{"formula": "amorphous In-Ga-Zn oxide (In:Ga:Zn = 10:1:1)", "case": "O atom (neighbours Ga at 1.80 Å (which has 3 O), In at 2.11 Å (5 O), In at 2.11 Å (5 O); 3.14 Å from the defect) at an O vacancy (charge +1; the missing O was bonded to 3 In and 1 Ga; nearest metals Ga at 1.9 Å, In at 2.3 Å, In at 2.5 Å, In at 2.8 Å and In at 3.5 Å)", "xc": "HSE06 on r²SCAN geometries", "remark": "a learned potential made the glass; this form is never the stable one in HSE06", "s-orbital spin population in the atom's PAW sphere [electrons]": 0.005, "p contribution to the atom's net spin in its projector augmented-wave (PAW) sphere [electrons]": 0.034}
{"formula": "amorphous InGaZnO4 of low density (5.24 g/cm³)", "case": "O atom (bonded to 1 In and 2 Ga; 3.95 Å from the defect) at interstitial H (charge -1; as H on metal; nearest metals In at 1.8 Å, Zn at 2.7 Å, Zn at 2.7 Å, Ga at 2.9 Å and Ga at 3.3 Å)", "xc": "LAK on r²SCAN geometries", "remark": "such values missed their lab check; a learned potential made the glass; usually not the lowest form at this charge", "oxygen-17 quadrupolar coupling C_Q [MHz]": 4.97}